| formula | case | theory | remark | log10 of the uptake rate on Mo(110) over that on HfO2 (250 °C) | log10 of the uptake rate on Mo(110) over that on HfO2 (400 °C) | log10 of the uptake rate on Mo(110) over that on HfO2 (550 °C) |
|---|---|---|---|---|---|---|
| clean Mo(110) surface versus an a-HfO₂ surface with 6.7 OH groups per nm² | initial uptake of MoO2Br2 with no inhibitor, p_precursor = 10 Pa | transition-state theory on r2SCAN+rVV10 (no better than guessing on published processes) | this method missed its lab check on sticking probabilities; first steps on ideal surfaces, not a film's selectivity; one patch of a glass that a learned potential made; this approach missed its lab check on selectivity; uptake on Mo(110) may be too high | 0.0 | 0.0 | 0.0 |